Calculated properties

a collision-limit estimate on ωB97M-V//PBE0-D3(BJ) with Lindemann falloff predicts that the gas-phase reaction SiH3Br → SiH2Br + H (remark: not checked against measurements) has a log10 of the upper limit to the rate constant in s⁻¹ at 300 °C in 100 Pa of N2 of -20.6.
a collision-limit estimate on ωB97M-V//PBE0-D3(BJ) with Lindemann falloff gives the gas-phase reaction AlH(CH3)F → AlHF + CH3 (remark: not checked against measurements) a log10 of the upper limit to the rate constant in s⁻¹ at 300 °C in 100 Pa of N2 of -15.5.
a collision-limit estimate on ωB97M-V//PBE0-D3(BJ) with Lindemann falloff gives the gas-phase reaction Ta((CH3)3CN)(N(CH3)2)3 → Ta((CH3)3CN)(N(CH3)2)2 + N(CH3)2 (remark: not checked against measurements) a log10 of the upper limit to the rate constant in s⁻¹ at 300 °C in 100 Pa of N2 of -13.8.
a collision-limit estimate on ωB97M-V//PBE0-D3(BJ) with Lindemann falloff predicts that the gas-phase reaction CH2F2 → CHF2 + H (remark: not checked against measurements) has a log10 of the upper limit to the rate constant in s⁻¹ at 300 °C in 100 Pa of N2 of -24.6.
a collision-limit estimate on r2SCAN-D4//PBE0-D3(BJ) with Lindemann falloff gives the gas-phase reaction CH3CN → CH2CN + H (remark: not checked against measurements) a log10 of the upper limit to the rate constant in s⁻¹ at 300 °C in 100 Pa of N2 of -19.0.
a collision-limit estimate on PBE0-D3(BJ) with Lindemann falloff predicts that the gas-phase reaction CHCCHCHCHO → CHCHCCH + HCO (remark: not checked against measurements) has a log10 of the upper limit to the rate constant in s⁻¹ at 300 °C in 100 Pa of N2 of -18.2.
a collision-limit estimate on r2SCAN-D4//PBE0-D3(BJ) with Lindemann falloff gives the gas-phase reaction TaBr5 → TaBr4 + Br (remark: not checked against measurements) a log10 of the upper limit to the rate constant in s⁻¹ at 300 °C in 100 Pa of N2 of -8.8.
a collision-limit estimate on ωB97M-V//PBE0-D3(BJ) with Lindemann falloff gives the gas-phase reaction CH3CH(CH3)CH2CH(CH3)CH3 → CH3CH(CH2)CH3 + CH3CHCH3 (remark: not checked against measurements) a log10 of the upper limit to the rate constant in s⁻¹ at 300 °C in 100 Pa of N2 of -11.6.
a collision-limit estimate on ωB97M(2)//PBE0-D3(BJ) with Lindemann falloff predicts that the gas-phase reaction cyclo[C(CHCH3)CHCHCHCH] → cyclo[C(CHCH2)CHCHCHCH] + H (remark: not checked against measurements) has a log10 of the upper limit to the rate constant in s⁻¹ at 300 °C in 100 Pa of N2 of -14.0.
a collision-limit estimate on ωB97M(2)//PBE0-D3(BJ) with Lindemann falloff predicts that the gas-phase reaction Al(acac)Cl2 → Al(acac)Cl + Cl (acac: acetylacetonate) (remark: not checked against measurements) has a log10 of the upper limit to the rate constant in s⁻¹ at 300 °C in 100 Pa of N2 of -30.6.
a collision-limit estimate on PBE0-D3(BJ) with Lindemann falloff predicts that the gas-phase reaction Ir(CH2CHCHCH2)Cp → Ir(CH2CHCHCH2) + Cp (remark: not checked against measurements) has a log10 of the upper limit to the rate constant in s⁻¹ at 300 °C in 100 Pa of N2 of -26.3.
a collision-limit estimate on r2SCAN-D4//PBE0-D3(BJ) with Lindemann falloff predicts that the gas-phase reaction cyclo[CH2CH2CH2CHCH] → cyclo[CH2CHCH2CHCH] + H (remark: not checked against measurements) has a log10 of the upper limit to the rate constant in s⁻¹ at 300 °C in 100 Pa of N2 of -17.6.